Calculated properties

LAK on r2SCAN geometries gives an O atom (neighbours Ga at 1.84 Å (which has 4 O), Ga at 1.86 Å (4 O), Zn at 1.89 Å (4 O); 2.48 Å from the defect) at an O vacancy (charge +2; the missing O was bonded to 3 Ga; nearest metals Ga at 2.5 Å, Ga at 2.7 Å, Ga at 3.3 Å, Zn at 3.3 Å and Zn at 3.4 Å) in amorphous multicomponent oxide with In, Ga and Zn cations in a mole ratio of 1:2:1 (remark: such values missed their lab check; a learned potential made the glass; includes a lasting rearrangement of the glass) a ¹⁷O C_Q of 5.11 MHz and an EFG tensor asymmetry of 0.32.